Relaxed structures from a DFT study of interstitial H near the interface of Si3N4 on Si(111)

They can include metastable forms and reference structures, such as a clean host or a free molecule. Learned potentials proposed many of the starting structures, and made any amorphous part.

A periodic cell (H26N83Si172, charge +1), relaxed in r2SCAN:
281
Lattice="11.5491 0 0 0 13.3358 0 -0.9832 0.6514 26.3475" pbc="T T T"
Si 7.425 6.503 0.44
Si 1.609 3.379 0.475
Si 11.134 6.679 0.451
Si 3.613 6.922 0.553
Si 1.784 10.184 0.646
Si 11.216 0.309 0.721
Si 5.271 3.597 0.69
Si 5.683 10.209 0.706
Si 3.485 0.185 0.763
Si 9.311 10.238 0.913
Si 9.338 3.384 0.993
Si 7.486 0.184 1.14
Si 1.639 5.677 1.139
Si 11.311 9.002 1.228
Si 7.469 8.851 1.371
Si 3.68 9.098 1.445
Si 5.439 5.759 1.513
Si 1.566 12.395 1.482
Si 5.46 12.406 1.539
Si 3.482 2.381 1.56
Si 7.252 2.477 1.595
Si 9.318 5.665 1.583
Si 11.319 2.409 1.705
Si 9.428 12.418 1.794
Si 1.666 5.641 3.61
Si 11.311 9.01 3.7
Si 3.639 9.047 3.806
Si 7.444 8.983 3.773
Si 3.556 2.381 3.902
Si 7.38 2.416 3.931
Si 5.51 5.743 3.873
Si 9.344 5.711 3.917
Si 1.624 12.405 3.852
Si 5.482 12.405 3.879
Si 11.296 2.373 4.012
Si 9.419 12.385 4.074
Si 1.687 7.857 4.438
Si 3.567 4.611 4.615
Si 11.306 4.62 4.633
Si 9.389 7.947 4.605
Si 7.415 11.243 4.595
Si 3.557 11.272 4.594
Si 1.665 1.262 4.739
Si 5.481 1.283 4.704
Si 9.321 1.301 4.74
Si 7.412 4.623 4.705
Si 5.524 7.949 4.661
Si 11.335 11.208 4.673
Si 1.691 7.557 6.795
Si 3.651 11.351 6.935
Si 3.592 4.575 7.005
Si 7.436 4.641 7.046
Si 11.276 4.579 7.001
Si 5.516 7.973 7.01
Si 9.369 7.958 6.965
Si 7.406 11.282 6.968
Si 11.246 11.357 7.008
Si 1.673 1.288 7.083
Si 5.528 1.31 7.051
Si 9.308 1.306 7.087
H 1.641 9.116 7.124
Si 9.34 10.181 7.726
Si 3.653 6.772 7.817
Si 11.255 6.784 7.771
Si 7.432 6.861 7.795
Si 5.499 10.191 7.813
Si 3.621 13.527 7.813
Si -0.288 0.242 7.853
Si 1.647 3.518 7.853
Si 5.541 3.521 7.865
Si 9.332 3.508 7.868
Si 1.687 10.54 7.86
Si 7.398 13.489 7.873
Si 9.339 10.192 10.044
Si -0.232 6.816 10.117
Si 7.412 6.839 10.142
Si 1.684 10.195 10.131
Si 3.633 13.473 10.144
Si 1.639 3.52 10.228
Si 9.338 3.485 10.245
Si 3.619 6.783 10.185
Si 5.499 10.202 10.173
Si -0.27 13.567 10.223
Si 5.565 3.516 10.251
Si 7.394 13.493 10.266
Si -0.275 9.076 10.718
Si 3.606 2.369 10.839
Si 3.574 9.024 10.845
Si 7.441 9.069 10.849
Si 9.347 5.745 10.877
Si 1.686 12.432 10.905
Si 9.363 12.376 10.893
Si 1.678 5.751 11.021
Si -0.289 2.454 11.13
Si 5.549 5.727 11.116
Si 5.472 12.37 11.129
Si 7.44 2.356 11.174
Si -0.281 9.082 13.007
Si 3.597 2.355 13.133
Si 9.35 5.811 13.195
Si 3.474 9.049 13.159
Si 7.393 9.088 13.166
Si 9.376 12.35 13.214
Si 1.666 12.465 13.237
Si 1.772 5.808 13.407
Si -0.307 2.582 13.562
Si 5.591 5.737 13.562
Si 5.399 12.322 13.568
Si 7.462 2.311 13.65
Si 9.358 8.052 13.879
Si -0.205 11.257 13.89
Si 1.653 1.378 14.038
Si 5.432 8.091 14.007
Si 7.448 11.251 14.032
Si 3.638 4.482 14.09
Si 1.524 8.064 14.079
Si -0.258 5.041 14.207
Si 3.385 11.127 14.181
Si 9.53 1.072 14.3
Si 5.306 1.218 14.342
Si 7.632 4.661 14.345
H 7.638 11.04 15.499
N 9.678 8.23 15.593
N 5.383 8.692 15.629
N 0.146 11.223 15.626
N 1.938 1.461 15.745
N 3.521 3.88 15.69
H 7.08 2.149 15.788
N -0.549 5.874 15.819
N 1.033 8.432 15.797
N 2.997 10.453 15.814
N 9.846 13.584 15.852
N 8.088 4.815 16.038
H 9.356 9.115 15.976
N 4.766 1.232 16.068
H 6.129 8.339 16.225
Si 3.33 2.244 16.317
Si -0.428 7.618 16.318
Si 1.326 10.107 16.326
H 1.523 0.778 16.386
Si 9.717 5.007 16.639
Si 4.299 9.57 16.632
H -0.303 3.172 16.662
Si -0.585 12.398 16.66
N 7.145 2.251 16.8
N 10.268 3.381 16.832
Si 8.76 13.356 17.191
Si 7.096 3.943 17.26
Si 4.018 4.4 17.278
N 7.039 13.01 17.257
Si 5.938 1.15 17.373
N 5.624 4.627 17.499
H 3.221 7.627 17.511
H 8.188 7.844 17.534
H 3.516 12.433 17.575
H 1.983 5.425 17.671
N 5.217 10.572 17.673
N 9.668 11.903 17.658
N 0.648 13.058 17.73
N 3.652 8.505 17.793
N 3.25 2.877 17.893
N 2.924 5.533 18.034
N 10.84 8.154 18.046
N 0.992 10.402 18.023
Si 6.611 11.502 18.032
H 0.307 0.558 18.2
N 9.589 5.799 18.165
Si 9.637 2.711 18.27
N 9.381 1.038 18.423
Si 9.278 7.423 18.406
N 7.849 10.357 18.526
N 3.219 12.161 18.508
N 8.165 3.608 18.634
Si 1.554 11.939 18.711
H 10.122 5.374 18.915
N 5.128 1.431 19.012
Si 0.087 9.336 19.04
H 0.16 3.506 19.137
Si 9.244 11.21 19.133
Si 4.453 11.156 19.175
Si 4.435 8.374 19.301
N -0.599 2.894 19.411
N 6.128 8.113 19.365
H 7.334 1.066 19.541
Si 3.755 2.55 19.452
N 5.888 12.066 19.477
Si 3.071 5.572 19.745
Si 7.344 9.253 19.677
Si 8.696 0.663 19.937
H 1.641 1.689 19.914
N 8.477 7.773 19.995
N 10.344 10.154 20.005
N 3.708 7.116 20.149
Si 7.786 4.177 20.167
Si 5.583 13.582 20.166
N 4.056 4.153 20.27
N 6.599 5.412 20.281
N 4.128 9.812 20.262
N 8.597 12.325 20.309
N 1.183 8.997 20.354
N 1.504 11.966 20.443
N 2.434 1.966 20.488
N 1.517 6.104 20.529
Si 6.825 7.01 20.464
Si 2.2 7.682 20.828
H 9.081 7.874 20.819
N 9.281 4.518 20.928
Si 10.376 3.156 20.984
N 9.174 1.813 21.148
N 6.77 3.235 21.226
Si 5.501 4.407 21.215
N 7.202 9.935 21.215
N 4.371 12.955 21.263
Si 1.361 10.486 21.371
N 6.571 0.651 21.565
Si 2.769 12.506 21.617
Si 7.742 11.55 21.711
N 0.331 3.908 21.778
Si 10.211 10.104 21.782
Si 0.658 5.569 21.899
Si 7.611 1.959 21.964
Si 3.769 9.644 22.032
N 6.525 7.354 22.137
Si 2.066 1.949 22.199
N 2.742 10.931 22.337
N 2.729 8.253 22.374
Si 9.423 5.035 22.517
N 10.703 6.206 22.515
Si 6.603 8.973 22.546
N 0.148 10.436 22.517
N 9.121 11.171 22.603
Si 5.49 13.136 22.569
N 9.607 8.698 22.757
N 2.42 13.668 22.768
N 5.178 4.986 22.861
N 6.532 11.891 23.008
H 2.601 5.482 23.099
N 5.078 9.547 23.066
N 0.588 1.908 23.178
N 3.325 2.689 23.24
N 8.046 5.503 23.311
N 1.68 5.881 23.283
N 9.948 3.622 23.411
Si 6.448 6.11 23.377
Si 0.095 3.516 23.479
Si 10.481 7.475 23.643
N 7.809 1.905 23.663
Si 1.972 7.543 23.769
Si 8.905 9.924 23.792
Si 3.296 1.071 24.021
Si 4.384 3.851 23.99
N 4.961 13.908 24.01
N 0.423 8.207 24.137
N 7.288 9.532 24.084
Si 5.944 10.654 24.069
Si 0.196 9.947 24.173
Si 6.354 1.531 24.554
Si 9.117 2.67 24.58
Si 0.581 1.695 24.885
N 5.599 2.991 24.867
N 10.176 10.178 24.909
Si 8.346 5.699 24.99
H 3.91 7.974 24.954
H 2.039 11.193 24.96
N 6.723 6.447 25.145
N 9.673 6.872 25.12
N 0.635 3.474 25.153
H 6.287 3.669 25.193
N 2.966 7.661 25.164
H 4.936 12.257 25.209
N 10.344 1.461 25.345
H 3.328 5.547 25.311
N 1.142 10.834 25.262
H 10.14 11.123 25.276
N 2.158 0.983 25.377
N 3.857 4.686 25.382
N 5.052 11.255 25.373
N 8.53 4.036 25.593
H 7.657 13.321 25.591
H 8.132 11.287 25.828
N 7.068 0.765 25.857

A periodic cell (H26N83Si172, charge +1), relaxed in r2SCAN:
281
Lattice="11.5491 0 0 0 13.3358 0 -0.9832 0.6514 26.3475" pbc="T T T"
Si 7.433 6.504 0.439
Si 1.619 3.391 0.48
Si 11.145 6.681 0.451
Si 3.62 6.924 0.553
Si 1.797 10.184 0.64
Si 11.229 0.315 0.721
Si 5.282 3.602 0.687
Si 5.691 10.211 0.704
Si 3.503 0.195 0.756
Si 9.322 10.239 0.913
Si 9.348 3.387 0.993
Si 7.498 0.186 1.138
Si 1.648 5.691 1.163
Si 11.32 9.003 1.222
Si 7.478 8.853 1.369
Si 3.691 9.099 1.441
Si 5.447 5.763 1.513
Si 1.586 12.402 1.459
Si 5.473 12.409 1.535
Si 3.493 2.389 1.559
Si 7.263 2.478 1.594
Si 9.327 5.668 1.584
Si 11.331 2.415 1.706
Si 9.439 12.418 1.796
Si 1.677 5.69 3.647
Si 11.336 9.007 3.692
Si 7.445 8.98 3.772
Si 3.642 9.055 3.799
Si 1.671 12.425 3.819
Si 3.571 2.4 3.901
Si 7.391 2.425 3.93
Si 5.518 5.75 3.874
Si 9.358 5.717 3.918
Si 5.497 12.418 3.874
Si 11.313 2.39 4.013
Si 9.429 12.401 4.08
Si 1.7 7.903 4.516
Si 3.572 4.627 4.623
Si 11.323 4.636 4.643
Si 9.397 7.959 4.598
Si 7.427 11.242 4.585
Si 11.369 11.229 4.597
Si 3.584 11.272 4.593
Si 1.682 1.274 4.732
Si 5.492 1.293 4.703
Si 9.336 1.315 4.736
Si 7.421 4.63 4.704
Si 5.525 7.954 4.665
Si 1.687 7.888 6.907
Si 3.594 11.287 6.937
Si 0.084 11.456 6.896
Si -0.257 4.605 7.007
Si 3.595 4.607 7.008
Si 7.432 4.589 7.045
Si 5.504 7.949 7.016
Si 9.35 7.857 6.96
Si 7.32 11.3 6.956
Si 1.714 1.31 7.077
Si 5.515 1.286 7.051
Si 9.335 1.284 7.081
H 10.24 10.773 7.215
Si 1.745 10.101 7.74
Si -0.237 6.818 7.767
Si 3.598 6.806 7.802
Si 7.399 6.802 7.799
Si 9.02 9.987 7.84
Si 5.456 10.168 7.812
Si 3.617 13.472 7.806
Si -0.234 0.257 7.858
Si 1.663 3.537 7.851
Si 5.522 3.503 7.864
Si 9.358 3.496 7.867
Si 7.406 13.495 7.879
Si -0.235 6.801 10.111
Si 7.41 6.814 10.147
Si 1.688 10.179 10.059
Si 9.341 10.168 10.112
Si 3.635 13.461 10.136
Si 1.646 3.515 10.226
Si 5.566 3.505 10.249
Si 9.344 3.469 10.243
Si 3.623 6.778 10.171
Si 5.485 10.186 10.175
Si -0.247 13.549 10.226
Si 7.39 13.484 10.269
Si -0.246 9.056 10.718
Si 3.609 2.356 10.835
Si 3.553 9.012 10.849
Si 9.351 5.728 10.877
Si 7.418 9.043 10.867
Si 1.699 12.394 10.885
Si 9.366 12.38 10.887
Si 1.683 5.748 11.017
Si -0.279 2.443 11.125
Si 5.542 5.714 11.116
Si 5.469 12.357 11.127
Si 7.442 2.348 11.173
Si -0.277 9.076 13.006
Si 3.602 2.345 13.129
Si 9.354 5.801 13.194
Si 3.475 9.041 13.16
Si 7.39 9.072 13.181
Si 9.383 12.343 13.211
Si 1.674 12.448 13.219
Si 1.775 5.802 13.403
Si 7.468 2.303 13.649
Si -0.298 2.571 13.559
Si 5.592 5.725 13.561
Si 5.402 12.314 13.566
Si 9.364 8.042 13.878
Si -0.198 11.25 13.887
Si 1.661 1.362 14.03
Si 5.427 8.076 14.014
Si 7.452 11.244 14.027
Si 3.639 4.473 14.087
Si 1.529 8.057 14.081
Si -0.252 5.034 14.205
Si 3.389 11.119 14.18
Si 9.535 1.067 14.297
Si 5.312 1.21 14.34
Si 7.634 4.654 14.344
H 7.646 11.039 15.495
N 9.683 8.223 15.591
N 5.379 8.677 15.635
N 0.152 11.219 15.623
N 1.947 1.445 15.737
N 3.522 3.871 15.687
H 7.085 2.145 15.786
N -0.543 5.869 15.817
N 1.038 8.427 15.798
N 3.002 10.45 15.815
N 9.85 13.578 15.848
N 8.091 4.811 16.036
H 9.361 9.108 15.973
N 4.772 1.227 16.067
H 6.12 8.316 16.234
Si 3.333 2.235 16.314
Si -0.422 7.613 16.317
Si 1.331 10.104 16.325
H 1.528 0.767 16.381
Si 9.72 5.004 16.637
Si 4.301 9.566 16.634
H -0.298 3.171 16.661
Si -0.579 12.394 16.658
N 7.151 2.247 16.798
N 10.272 3.377 16.829
Si 8.766 13.352 17.188
Si 7.099 3.938 17.258
Si 4.02 4.393 17.273
N 7.044 13.006 17.255
Si 5.944 1.146 17.371
N 5.626 4.62 17.495
H 3.224 7.626 17.513
H 8.193 7.844 17.533
H 3.522 12.43 17.573
H 1.987 5.425 17.669
N 5.222 10.568 17.672
N 9.673 11.9 17.655
N 0.653 13.055 17.727
N 3.653 8.504 17.797
N 3.252 2.87 17.89
N 2.93 5.528 18.031
N 10.845 8.151 18.045
N 0.996 10.4 18.022
Si 6.616 11.499 18.03
H 0.312 0.556 18.197
N 9.592 5.797 18.161
Si 9.642 2.709 18.268
N 9.388 1.035 18.42
Si 9.283 7.421 18.404
N 7.855 10.355 18.524
N 3.225 12.159 18.506
N 8.17 3.604 18.633
Si 1.559 11.937 18.709
H 10.125 5.372 18.912
N 5.135 1.429 19.01
Si 0.093 9.334 19.039
H 0.164 3.506 19.132
Si 9.25 11.208 19.131
Si 4.458 11.154 19.174
Si 4.441 8.372 19.302
Si 3.76 2.547 19.449
N -0.594 2.893 19.408
N 6.134 8.112 19.363
H 7.341 1.064 19.538
N 5.893 12.064 19.476
Si 3.077 5.57 19.742
Si 7.349 9.251 19.676
Si 8.703 0.661 19.935
H 1.644 1.694 19.912
N 8.482 7.771 19.994
N 10.35 10.152 20.003
N 3.716 7.113 20.149
Si 7.792 4.175 20.165
Si 5.591 13.581 20.165
N 4.062 4.151 20.267
N 6.605 5.41 20.278
N 4.134 9.811 20.263
N 8.604 12.323 20.306
N 1.19 8.996 20.353
N 1.511 11.965 20.442
N 2.439 1.965 20.486
N 1.523 6.104 20.525
Si 6.831 7.009 20.463
Si 2.207 7.681 20.826
H 9.087 7.872 20.817
N 9.286 4.517 20.926
Si 10.383 3.156 20.981
N 9.182 1.812 21.146
N 6.776 3.233 21.224
Si 5.507 4.406 21.213
N 7.209 9.934 21.214
N 4.378 12.955 21.262
Si 1.368 10.486 21.369
N 6.58 0.649 21.563
Si 2.776 12.507 21.616
Si 7.749 11.549 21.709
N 0.336 3.908 21.774
Si 10.217 10.102 21.78
Si 0.664 5.57 21.894
Si 7.619 1.958 21.962
Si 3.775 9.643 22.032
N 6.532 7.353 22.136
Si 2.073 1.951 22.198
N 2.748 10.931 22.336
N 2.735 8.252 22.373
Si 9.43 5.036 22.514
N -0.84 6.208 22.51
Si 6.61 8.973 22.544
N 0.154 10.435 22.514
N 9.128 11.17 22.601
Si 5.498 13.136 22.567
N 9.613 8.698 22.756
N 2.427 13.67 22.766
N 5.187 4.986 22.858
N 6.54 11.89 23.006
H 2.604 5.477 23.099
N 5.085 9.546 23.066
N 0.599 1.916 23.182
N 3.337 2.691 23.234
N 8.054 5.503 23.31
N 1.684 5.879 23.28
N 9.957 3.625 23.411
Si 6.456 6.111 23.376
Si 0.104 3.524 23.48
Si 10.488 7.474 23.641
N 7.819 1.908 23.661
Si 1.978 7.54 23.768
Si 8.912 9.924 23.79
Si 3.307 1.075 24.016
Si 4.394 3.852 23.988
N 4.971 13.909 24.008
N 0.429 8.206 24.134
N 7.295 9.532 24.083
Si 5.951 10.654 24.067
Si 0.203 9.945 24.17
Si 6.364 1.532 24.552
Si 9.126 2.673 24.579
Si 0.593 1.706 24.888
N 5.607 2.991 24.866
N 10.184 10.18 24.907
Si 8.354 5.7 24.989
H 3.915 7.972 24.952
H 2.051 11.187 24.953
N 6.731 6.449 25.144
N 9.683 6.871 25.12
N 0.643 3.485 25.155
H 6.294 3.669 25.194
N 2.972 7.656 25.162
H 4.945 12.259 25.207
N 10.354 1.468 25.345
H 3.345 5.554 25.307
N 1.152 10.832 25.255
H 10.149 11.125 25.272
N 2.173 0.996 25.372
N 3.868 4.689 25.379
N 5.06 11.257 25.371
N 8.538 4.038 25.593
H 7.668 13.322 25.588
H 8.14 11.293 25.829
N 7.081 0.767 25.855

A periodic cell (H26N83Si172, charge +1), relaxed in r2SCAN:
281
Lattice="11.5491 0 0 0 13.3358 0 -0.9832 0.6514 26.3475" pbc="T T T"
Si 7.426 6.496 0.442
Si 11.142 6.64 0.429
Si 1.616 3.382 0.491
Si 3.618 6.917 0.561
Si 1.801 10.174 0.641
Si 11.224 0.317 0.731
Si 5.274 3.592 0.698
Si 5.687 10.21 0.713
Si 3.492 0.183 0.775
Si 9.31 10.231 0.929
Si 9.336 3.38 1.002
Si 7.492 0.177 1.148
Si 11.31 8.962 1.099
Si 1.649 5.679 1.173
Si 7.468 8.846 1.381
Si 3.69 9.092 1.448
Si 5.443 5.756 1.523
Si 1.565 12.39 1.486
Si 3.484 2.38 1.575
Si 7.253 2.473 1.606
Si 9.318 5.66 1.587
Si 5.465 12.404 1.551
Si 11.323 2.417 1.719
Si 9.446 12.417 1.804
Si 11.32 8.678 3.543
Si 1.674 5.673 3.657
Si 7.443 8.999 3.78
Si 3.637 9.073 3.804
Si 3.572 2.416 3.916
Si 7.355 2.451 3.942
Si 9.337 5.692 3.923
Si 5.507 5.778 3.884
Si 5.48 12.421 3.891
Si 1.691 12.472 3.853
Si 11.301 2.403 4.025
H 11.247 10.229 4.003
Si 9.349 12.487 4.081
Si 3.577 4.638 4.644
Si 1.731 7.879 4.551
Si 9.357 7.92 4.631
Si 3.575 11.279 4.632
Si 7.406 11.256 4.625
Si 5.478 1.295 4.726
Si 7.392 4.644 4.724
Si 11.313 4.643 4.662
Si 5.521 7.979 4.685
Si 1.68 1.317 4.766
Si 9.303 1.383 4.767
Si 11.329 11.611 4.854
Si 1.684 7.916 6.945
Si -0.26 4.617 7.028
Si 3.585 4.616 7.031
Si 9.384 7.949 6.997
Si 5.512 7.971 7.037
Si 3.594 11.293 6.972
Si 7.401 11.296 6.995
Si 1.681 1.291 7.11
Si 5.507 1.304 7.073
Si 9.324 1.306 7.114
Si 7.436 4.633 7.066
Si -0.238 11.297 7.138
Si 1.704 10.149 7.735
Si 9.329 10.181 7.73
Si -0.239 6.831 7.775
Si 3.602 6.823 7.813
Si 7.431 6.857 7.803
Si 5.493 10.195 7.819
Si 3.609 13.485 7.82
Si -0.27 0.227 7.886
Si 1.651 3.53 7.866
Si 5.526 3.528 7.875
Si 9.351 3.519 7.883
Si 7.397 13.505 7.887
Si -0.235 6.823 10.122
Si 1.688 10.182 10.059
Si 9.345 10.183 10.054
Si 1.642 3.529 10.242
Si 3.624 6.793 10.182
Si 7.413 6.839 10.153
Si 5.492 10.197 10.182
Si 3.628 13.47 10.151
Si 5.564 3.518 10.261
Si 9.34 3.488 10.259
Si 7.394 13.492 10.28
Si -0.262 13.568 10.251
Si -0.256 9.081 10.726
Si 3.605 2.367 10.843
Si 9.35 5.748 10.885
Si 3.557 9.029 10.853
Si 7.439 9.071 10.856
Si 1.689 12.4 10.889
Si 9.364 12.372 10.898
Si 1.681 5.763 11.024
Si -0.284 2.46 11.141
Si 5.545 5.73 11.12
Si 5.469 12.368 11.133
Si 7.44 2.357 11.181
Si -0.278 9.083 13.013
Si 3.599 2.353 13.137
Si 9.352 5.81 13.202
Si 3.475 9.049 13.165
Si 7.395 9.084 13.173
Si 9.378 12.346 13.22
Si 1.669 12.453 13.225
Si 1.775 5.809 13.411
Si -0.302 2.58 13.571
Si 5.591 5.736 13.566
Si 5.399 12.32 13.572
Si 7.465 2.311 13.656
Si 9.362 8.051 13.885
Si -0.202 11.254 13.897
Si 1.658 1.367 14.037
Si 5.431 8.09 14.013
Si 7.448 11.248 14.037
Si 3.638 4.48 14.094
Si 1.527 8.064 14.086
Si -0.254 5.04 14.211
Si 3.385 11.126 14.187
Si 9.532 1.07 14.304
Si 5.308 1.215 14.346
Si 7.631 4.661 14.349
H 7.636 11.038 15.506
N 9.679 8.227 15.601
N 5.383 8.69 15.636
N 0.149 11.223 15.634
N 1.942 1.451 15.745
N 3.522 3.875 15.695
H 7.083 2.144 15.793
N -0.545 5.873 15.825
N 1.036 8.431 15.807
N 2.999 10.455 15.825
N 9.847 13.582 15.859
N 8.087 4.815 16.044
H 9.362 9.116 15.981
N 4.768 1.23 16.075
H 6.132 8.339 16.231
Si 3.33 2.239 16.32
Si -0.425 7.617 16.322
Si 1.328 10.107 16.333
H 1.528 0.769 16.386
Si 9.717 5.007 16.641
Si 4.3 9.569 16.638
H -0.306 3.169 16.658
Si -0.583 12.398 16.666
N 7.149 2.247 16.805
N 10.267 3.38 16.834
Si 8.762 13.353 17.196
Si 7.097 3.94 17.264
Si 4.019 4.394 17.281
N 7.04 13.007 17.267
Si 5.94 1.148 17.377
N 5.624 4.619 17.51
H 3.222 7.627 17.517
H 8.185 7.842 17.541
H 3.518 12.43 17.585
H 1.986 5.428 17.674
N 5.219 10.568 17.683
N 9.67 11.901 17.665
N 0.65 13.055 17.739
N 3.654 8.504 17.802
N 3.248 2.871 17.898
N 2.927 5.528 18.039
N 0.994 10.4 18.033
Si 6.612 11.499 18.04
N 10.841 8.152 18.055
H 0.314 0.56 18.205
N 9.588 5.797 18.169
Si 9.638 2.709 18.27
N 9.383 1.036 18.429
Si 9.278 7.421 18.408
N 7.852 10.355 18.535
N 3.221 12.159 18.518
N 8.167 3.604 18.639
Si 1.556 11.937 18.718
H 10.142 5.38 18.909
N 5.131 1.428 19.02
Si 0.089 9.334 19.047
H 0.165 3.5 19.132
Si 9.247 11.209 19.14
Si 4.455 11.152 19.183
Si 4.437 8.371 19.307
N -0.595 2.891 19.409
N 6.13 8.112 19.374
Si 3.757 2.545 19.456
N 5.89 12.062 19.488
H 7.338 1.063 19.552
Si 3.074 5.568 19.748
Si 7.347 9.25 19.686
Si 8.701 0.661 19.943
H 1.641 1.691 19.924
N 8.479 7.77 20.002
N 10.346 10.152 20.014
Si 7.787 4.173 20.17
N 3.712 7.113 20.157
Si 5.587 13.579 20.174
N 4.057 4.149 20.276
N 6.602 5.409 20.289
N 4.13 9.808 20.272
N 8.603 12.323 20.319
N 1.184 8.994 20.363
N 2.437 1.961 20.498
N 1.52 6.101 20.532
Si 6.829 7.007 20.47
N 1.507 11.964 20.453
Si 2.202 7.679 20.833
H 9.087 7.867 20.822
N 9.282 4.509 20.933
Si 10.381 3.152 20.98
N 9.181 1.81 21.156
N 6.772 3.23 21.232
Si 5.502 4.402 21.219
N 7.209 9.932 21.226
N 4.374 12.955 21.274
Si 1.364 10.484 21.377
N 6.577 0.646 21.575
Si 2.772 12.504 21.627
Si 7.745 11.55 21.72
N 0.328 3.904 21.782
Si 10.211 10.103 21.789
Si 0.655 5.566 21.895
Si 7.616 1.956 21.97
Si 3.771 9.64 22.041
N 6.53 7.352 22.145
Si 2.072 1.945 22.209
N 2.743 10.927 22.347
N 2.729 8.247 22.383
Si 9.425 5.029 22.519
N 10.7 6.208 22.504
N 0.149 10.434 22.523
Si 6.607 8.971 22.554
N 9.124 11.171 22.616
Si 5.494 13.134 22.578
N 9.607 8.699 22.77
N 2.422 13.664 22.781
N 5.178 4.983 22.866
N 6.535 11.888 23.018
H 2.589 5.47 23.11
N 5.081 9.543 23.076
N 0.597 1.914 23.192
N 3.331 2.685 23.249
N 8.041 5.487 23.31
N 1.67 5.875 23.288
N 9.955 3.63 23.431
Si 6.448 6.106 23.378
Si 0.1 3.521 23.489
Si 10.482 7.468 23.639
N 7.816 1.903 23.669
Si 1.969 7.537 23.775
Si 8.906 9.923 23.801
Si 3.302 1.069 24.031
Si 4.389 3.849 23.997
N 4.967 13.905 24.021
N 0.419 8.204 24.146
N 7.29 9.53 24.097
Si 5.945 10.651 24.077
Si 0.203 9.944 24.175
Si 6.36 1.53 24.561
Si 9.122 2.669 24.588
Si 0.59 1.703 24.898
N 5.605 2.99 24.875
N 10.181 10.193 24.926
H 2.048 11.195 24.949
Si 8.343 5.682 24.987
H 3.909 7.959 24.958
N 6.726 6.442 25.147
N 9.679 6.843 25.108
N 0.642 3.48 25.166
H 6.292 3.667 25.202
N 2.963 7.651 25.17
H 10.15 11.161 25.233
H 4.94 12.258 25.216
H 3.333 5.545 25.319
N 1.153 10.836 25.257
N 2.165 0.986 25.39
N 10.351 1.464 25.357
N 3.862 4.683 25.39
N 5.055 11.255 25.381
N 8.524 4.027 25.603
H 7.661 13.321 25.597
H 8.13 11.305 25.85
N 7.076 0.767 25.866
